1. HfO2 [Pca21], Ta on Hf's site, net spin 0 μB at charge -3 and 1 μB at charge -4: r2SCAN (remark: such barriers missed their lab check, and real ones can be far lower) classical barrier for electron capture at charge state -3 (configuration-coordinate diagram) 0.19 eV